When Zn₆MoWN₈ [Pm, No. 6] is calculated with SevenNet-l3i5 (machine-learned potential), the average volume per atom is 12.6 A^3/atom.
We ran r2SCAN+D3(BJ) on N on the S site (site 2 of 3) in titanium trisulfide [P2₁/m, No. 11] (1 in 24) and found that its substitutional energy is 2.73 eV.
When orthorhombic zinc silicon nitride(100) surface (13.1 Å film) is calculated with HSE06@PBE, the calculated direct gap E_g,dir is 3.522 eV.
When Bi substituting for Hf in Ba3ZrHf2O9 [P4/mmm] (1 in 4) is calculated with PBEsol+U (remark: doubtful), the total spin magnetic moment of the cell is 0.239 Bohr magnetons and the maximum atom-resolved spin moment is 0.044 Bohr magnetons.
We ran DFT-PBE on Al on the Mg site in ringwoodite (magnesium orthosilicate) (1 in 16) and found that its unit-cell edge length a is 8.164 Å, its average distance from the dopant site to its 6 nearest neighbors is 1.979 Å and its relative change in volume per atom is 0.540 %.
When monoclinic GaAlO₃(100) surface (17.7 Å film) is calculated with PET-MAD-S 1.6 (machine-learned potential), the surface energy γ is 0.84 J/m^2.
We ran DFT-PBEsol on a neutral missing C atom in Nb₂CN [R3̄m, No. 166] (28-atom cell, from the pure elements) and found that its formation enthalpy is 0.99 eV.
We ran DFT-r2SCAN on a neutral missing Zr atom in ZrTiPt₂Si₄ [Pm, No. 6] (32-atom cell) (remark: doubtful: the average over energy may be far from the value at the Fermi level itself, and can even change the other way) and found that its electronic density of states near the Fermi level (within about 0.4 eV) is 0.391 states/eV per atom.
When P on the Se site (site 2 of 5) in W₄Se₅Te₃ [P3m1, No. 156] (6.67% P) is calculated with DFT-PBE, the calculated E_LUMO − E_HOMO is 0.000 eV.
When a sheet of BeCl2 [P-3m1] (3 layers) is calculated with PBE+D3(BJ), the ionization energy is 7.57 eV.
We ran DFT-r2SCAN on Bi substituting for Te (site 2 of 3) in Pt4Te7S [P3] (1 in 21) and found that its electronic density of states near the Fermi level (within about 0.4 eV) is 0.329 states/eV per atom.
When Al on the Si site (site 2 of 4) in Ir₂PtNiSi₄ [Pm, No. 6] (1 in 16) is calculated with MACE-MPA-0 (machine-learned potential), the substitutional energy is -0.21 eV.
We ran PBE+D3(BJ) on BiSbTe₃ [P2₁/m, No. 11] and found that its average interlayer distance d is 10.17 Å.
We ran DFT-r2SCAN on the (010) surface of Fe2Co [Fmmm] (9.9 Å film) and found that its net magnetic moment μ is 2.43 μB per atom.
We ran RPBE on InGaPSb [R3m, No. 160] and found that its electronic density of states near the Fermi level (within about 0.2 eV) is 0.128 states/eV per atom.
We ran r2SCAN+rVV10 on a neutral Sb vacancy (next to 1 Al and 3 Ga) in GaAl3AsSb3 [R3m] (32-atom cell, from the pure elements) (remark: doubtful: it includes the strain energy of another functional's geometry) and found that its formation enthalpy is 3.26 eV.